formula  functional  remark  volumetric mass density [g/cc]
amorphous 76.5HfO₂·16.7Al₂O₃·6.8La₂O₃  r2SCAN+rVV10  a learned potential made the glass  7.69